DFT results

With SevenNet-l3i5 (machine-learned potential), we obtain for triclinic ordered CdAs₀.₇₅P₁.₂₅ in P1 a Hill-averaged shear modulus GH of 14.15 GPa, a Young's modulus (Voigt–Reuss–Hill average) of 38.57 GPa, a max. Γ phonon freq. (computed cell) of 399.2 cm-1, a mixing enthalpy with respect to Pna21 CdP₂ and Pna21 CdAs₂ of 24.66 meV/atom, a VRH Poisson's ratio of 0.363 and an aggregate compressional wave velocity VP of 3.861 km s⁻¹. With SevenNet-l3i5 (machine-learned potential), we obtain for tetragonal ordered Ba₁.₅Ca₀.₅Ag₂SeTeF₂ in I4mm a Hill-averaged shear modulus GH of 14.64 GPa, a Young's modulus (Voigt–Reuss–Hill average) of 39.37 GPa, a max. Γ phonon freq. (computed cell) of 296.5 cm-1, a mixing enthalpy with respect to P4mm Ba₂Ag₂SeTeF₂ and P4mm Ca₂Ag₂SeTeF₂ of 9.615 meV/atom, a VRH Poisson's ratio of 0.344 and an aggregate compressional wave velocity VP of 3.202 km s⁻¹. Calculations on trigonal Sn₂AuRh in P3̄m1 with PET-OMAD-S (machine-learned potential) yield a Hill-averaged shear modulus GH of 35.54 GPa, a Young's modulus (Voigt–Reuss–Hill average) of 96.38 GPa, a single-crystal elastic constant C11 of 138.0 GPa, a single-crystal elastic constant C12 of 97.43 GPa, a single-crystal elastic constant C13 of 80.60 GPa and a single-crystal elastic constant C33 of 221.6 GPa. Calculations on Sc5Sb4Bi in Immm with PET-OMat-S (machine-learned potential) yield a Hill-averaged shear modulus GH of 30.25 GPa, a Young's modulus (Voigt–Reuss–Hill average) of 77.93 GPa and a VRH Poisson's ratio of 0.288. With PET-OMat-S (machine-learned potential), we obtain for orthorhombic V₂HfP in Cmcm a Hill-averaged shear modulus GH of 94.92 GPa, a Young's modulus (Voigt–Reuss–Hill average) of 239.7 GPa, a VRH Poisson's ratio of 0.263, an aggregate compressional wave velocity VP of 5.851 km s⁻¹, a vt (polycrystal) of 3.320 km s⁻¹ and a ΘD (elastic) of 445.5 K. With SevenNet-0 (machine-learned potential), we obtain for monoclinic Ag₂ThNa₂Se₄ in C2/m a Hill-averaged shear modulus GH of 6.92 GPa, a Young's modulus (Voigt–Reuss–Hill average) of 19.06 GPa, a VRH Poisson's ratio of 0.376, an aggregate compressional wave velocity VP of 2.454 km s⁻¹, a vt (polycrystal) of 1.093 km s⁻¹ and a ΘD (elastic) of 124.3 K. With PET-MAD-S 1.6 (machine-learned potential), we obtain for tetragonal ordered BeSn₀.₅Si₀.₅Sb₂ in I4̄ a Hill-averaged shear modulus GH of 34.97 GPa, a Young's modulus (Voigt–Reuss–Hill average) of 86.80 GPa, a single-crystal elastic constant C11 of 88.42 GPa, a single-crystal elastic constant C12 of 39.58 GPa, a single-crystal elastic constant C13 of 39.07 GPa and a single-crystal elastic constant C33 of 90.38 GPa. Calculations on TlInAl2Po4 in I422 with DFT-PBEsol yield a Hill-averaged shear modulus GH of 16.26 GPa, a Young's modulus (Voigt–Reuss–Hill average) of 40.71 GPa, a max. Γ phonon freq. (computed cell) of 291.8 cm-1, a VRH Poisson's ratio of 0.252, an aggregate compressional wave velocity VP of 2.465 km s⁻¹ and a vt (polycrystal) of 1.420 km s⁻¹. Calculations on tetragonal SrCsSb in P4/nmm with PET-OMAD-S (machine-learned potential) yield a Hill-averaged shear modulus GH of 6.65 GPa, a Young's modulus (Voigt–Reuss–Hill average) of 17.51 GPa, a single-crystal elastic constant C11 of 29.91 GPa, a single-crystal elastic constant C12 of 4.72 GPa, a single-crystal elastic constant C13 of 11.90 GPa and a single-crystal elastic constant C33 of 26.32 GPa. With PET-OMat-S (machine-learned potential), we obtain for tetragonal Al₆Pt₂Fe₃Mn in I4mm a Hill-averaged shear modulus GH of 73.15 GPa, a Young's modulus (Voigt–Reuss–Hill average) of 191.7 GPa, a max. Γ phonon freq. (computed cell) of 378.2 cm-1, a mixing enthalpy with respect to P4/mmm Fe₂PtAl₃ and P4/mmm Mn₂PtAl₃ of 5.027 meV/atom, a VRH Poisson's ratio of 0.311 and an aggregate compressional wave velocity VP of 5.641 km s⁻¹. With MACE-MPA-0 (machine-learned potential), we obtain for Rb3Na6SbAs2O12 in I222 a Hill-averaged shear modulus GH of 18.93 GPa, a Young's modulus (Voigt–Reuss–Hill average) of 48.77 GPa, a max. Γ phonon freq. (computed cell) of 766.0 cm-1, a mixing enthalpy with respect to I4̄2m RbNa₂SbO₄ and I4̄2m RbNa₂AsO₄ of 2.481 meV/atom, a VRH Poisson's ratio of 0.288 and an aggregate compressional wave velocity VP of 4.277 km s⁻¹. With DFT-PBEsol, we obtain for orthorhombic perovskite GaYO₃ a Hill-averaged shear modulus GH of 87.51 GPa, a Young's modulus (Voigt–Reuss–Hill average) of 228.0 GPa and a VRH Poisson's ratio of 0.303. With SevenNet-0 (machine-learned potential), we obtain for monoclinic ordered ScZrSe₂.₅S₀.₅ in Pm a Hill-averaged shear modulus GH of 23.26 GPa, a Young's modulus (Voigt–Reuss–Hill average) of 55.49 GPa, a max. Γ phonon freq. (computed cell) of 258.1 cm-1, a mixing enthalpy with respect to P6̄c2 ScZrSe₃ and P6̄c2 ScZrS₃ of 0.597 meV/atom, a VRH Poisson's ratio of 0.193 and an aggregate compressional wave velocity VP of 3.583 km s⁻¹. With PET-OMat-S (machine-learned potential), we obtain for TmVO4 in I41/a a Hill-averaged shear modulus GH of 59.97 GPa, a Young's modulus (Voigt–Reuss–Hill average) of 158.6 GPa, a single-crystal elastic constant C11 of 255.8 GPa, a single-crystal elastic constant C12 of 116.6 GPa, a single-crystal elastic constant C13 of 98.06 GPa and a single-crystal elastic constant C33 of 210.0 GPa. With MACE-MPA-0 (machine-learned potential), we obtain for orthorhombic WVGeSi₃ in Amm2 a Hill-averaged shear modulus GH of 143.6 GPa, a Young's modulus (Voigt–Reuss–Hill average) of 347.0 GPa, a VRH Poisson's ratio of 0.208, an aggregate compressional wave velocity VP of 6.983 km s⁻¹, a vt (polycrystal) of 4.239 km s⁻¹ and a ΘD (elastic) of 584.7 K. With DFT (r2SCAN), we obtain for MnFe4Ni in Amm2 (remark: doubtful) a Hill-averaged shear modulus GH of 83.68 GPa, a Young's modulus (Voigt–Reuss–Hill average) of 213.2 GPa, a VRH Poisson's ratio of 0.274, an aggregate compressional wave velocity VP of 5.878 km s⁻¹, a vt (polycrystal) of 3.279 km s⁻¹ and a ΘD (elastic) of 475.0 K. With vdW-DF2, we obtain for NaF3 in R-3m a Hill-averaged shear modulus GH of 5.76 GPa, a Young's modulus (Voigt–Reuss–Hill average) of 16.21 GPa, a single-crystal elastic constant C11 of 34.26 GPa, a single-crystal elastic constant C12 of 17.48 GPa and a single-crystal elastic constant C13 of 26.30 GPa. Calculations on tetragonal Cu₃MnSr₂As₄ in P4̄m2 with SevenNet-0 (machine-learned potential) (remark: not the ground state) yield a Hill-averaged shear modulus GH of 19.44 GPa, a Young's modulus (Voigt–Reuss–Hill average) of 53.23 GPa, a single-crystal elastic constant C11 of 88.28 GPa, a single-crystal elastic constant C12 of 51.85 GPa, a single-crystal elastic constant C13 of 56.61 GPa and a single-crystal elastic constant C33 of 107.9 GPa. Calculations on hexagonal Sr₃Na₃AsPSb in P6̄ with MACE-MPA-0+D3(BJ) (machine-learned potential) yield a Hill-averaged shear modulus GH of 26.20 GPa, a Young's modulus (Voigt–Reuss–Hill average) of 64.47 GPa, a max. Γ phonon freq. (computed cell) of 215.6 cm-1, a mixing enthalpy with respect to P6̄2m Na₃Sr₃P₂Sb and P6̄2m Na₃Sr₃As₂Sb of 1.091 meV/atom, a VRH Poisson's ratio of 0.231 and an aggregate compressional wave velocity VP of 4.411 km s⁻¹. With PET-OMat-S+D3(BJ) (machine-learned potential), we obtain for monoclinic ordered In₀.₅GaAl₀.₅Se₃ in C2/c a Hill-averaged shear modulus GH of 24.73 GPa, a Young's modulus (Voigt–Reuss–Hill average) of 64.64 GPa, a VRH Poisson's ratio of 0.307, an aggregate compressional wave velocity VP of 4.094 km s⁻¹, a vt (polycrystal) of 2.162 km s⁻¹ and a ΘD (elastic) of 250.5 K. With EAM (force field), we obtain for PtCu6 in R-3 a Hill-averaged shear modulus GH of 57.80 GPa, a Young's modulus (Voigt–Reuss–Hill average) of 153.1 GPa, a single-crystal elastic constant C11 of 245.7 GPa, a single-crystal elastic constant C12 of 105.8 GPa, a single-crystal elastic constant C13 of 86.21 GPa and a single-crystal elastic constant C33 of 260.5 GPa. Calculations on orthorhombic ordered BaSe₀.₅Te₀.₅ in Pmmn with DFT (r2SCAN) yield a Hill-averaged shear modulus GH of 20.18 GPa, a Young's modulus (Voigt–Reuss–Hill average) of 50.65 GPa, a VRH Poisson's ratio of 0.255, an aggregate compressional wave velocity VP of 3.518 km s⁻¹, a vt (polycrystal) of 2.018 km s⁻¹ and a ΘD (elastic) of 194.6 K. With PET-OMAD-S (machine-learned potential), we obtain for monoclinic Ag₂W₅ in C2/m a Hill-averaged shear modulus GH of 72.35 GPa, a Young's modulus (Voigt–Reuss–Hill average) of 196.4 GPa, a VRH Poisson's ratio of 0.357, an aggregate compressional wave velocity VP of 4.389 km s⁻¹, a vt (polycrystal) of 2.068 km s⁻¹ and a ΘD (elastic) of 275.5 K. Calculations on Ta2CrRu3 in R-3m with SevenNet-l3i5 (machine-learned potential) yield a Hill-averaged shear modulus GH of 45.23 GPa, a Young's modulus (Voigt–Reuss–Hill average) of 127.0 GPa, a single-crystal elastic constant C11 of 261.6 GPa, a single-crystal elastic constant C12 of 182.8 GPa, a single-crystal elastic constant C13 of 192.1 GPa and a single-crystal elastic constant C33 of 365.1 GPa.